Calculations on 1T-niobium disulfide with rev-vdW-DF2 yield a theoretical density of 4.57 g cm⁻³, a ΔE vs. competing phases of 35 meV per atom and a DOS at EF of 0.59 per eV per atom. Measurements on NbS2 (rhombohedral, R3m) find a density of 4.4 g/cm³ (298 K).

Calculations on Co2Pt (space group Cmcm) with r²SCAN yield a theoretical density of 13.94 g cm⁻³, a ΔE vs. competing phases of 40 meV per atom, an atomisation energy per atom of 5.13 eV atom⁻¹ and a DOS at EF of 0.53 per eV per atom.

Calculations on intermetallic Hf2IrAl3 (space group Ama2, orthorhombic) with r²SCAN yield a theoretical density of 10.51 g cm⁻³, a ΔE vs. competing phases of -28 meV per atom, an atomisation energy per atom of 5.90 eV atom⁻¹ and a DOS at EF of 0.70 per eV per atom.

Calculations on intermetallic YAu2Be2 (space group P4/nmm, tetragonal) with GGA-PBEsol yield a theoretical density of 10.46 g cm⁻³, a ΔE vs. competing phases of 42 meV per atom and a DOS at EF of 0.50 per eV per atom.